compound & case & method & remark & result \\
\hline
a single Rh adatom at an A step (with a square microfacet), with Ni in every second site of its edge, of Rh(111) & - & transition-state theory on PBEsol & the same calculation in r2SCAN+rVV10 missed its lab check on barriers; the added element's arrangement is assumed & rate per path of hopping along the step's foot (25 °C) 0.0046 s⁻¹; rate per path of hopping along the step's foot (100 °C) 4.9 s⁻¹; rate per path of hopping along the step's foot (250 °C) 14000 s⁻¹; rate per path of hopping along the step's foot (400 °C) 1.2e+06 s⁻¹ \\
triply charged cation [Co(NH₃)(H₂O)₅]³⁺ in water & singlet with an octahedral ligand arrangement & B3LYP-D4/C-PCM with no outer waters & - & O-H bond length of the most positive H 0.976 Å; zero-point energy 451.3 kJ/mol; coordination number of Co 6 \\